Simulation summary

We ran HSE12s on monoclinic Mo3Hf2Ta3C8 (P2/m) and found that its theoretical electronic band gap is 0.00 eV. We ran GW (G0W0@HSE06) on tetragonal LiLa2AuO2Te2 (P-4m2) (in the LiLa2AuO2Se2 lattice) and found that its theoretical electronic band gap is 2.46 eV.